At the HSE06 with spin–orbit coupling level, holes in Ag2HgGeTe4 (space group I-4) shows a thermopower at 900 K for a doping level of 1e+18 cm⁻³ of -62 uV/K, a thermopower at 900 K for a doping level of 1e+19 cm⁻³ of 305 uV/K, a thermopower at 900 K for a doping level of 1e+20 cm⁻³ of 213 uV/K and a thermopower at 900 K for a doping level of 1e+21 cm⁻³ of 84 uV/K.

According to HSE06 with spin–orbit coupling, electrons in cubic Cs2I6Te (space group Fm-3m, no. 225) has a thermopower at 900 K for a doping level of 1e+18 cm⁻³ of -598 uV/K, a thermopower at 900 K for a doping level of 1e+19 cm⁻³ of -400 uV/K, a thermopower at 900 K for a doping level of 1e+20 cm⁻³ of -210 uV/K and a thermopower at 900 K for a doping level of 1e+21 cm⁻³ of -51 uV/K.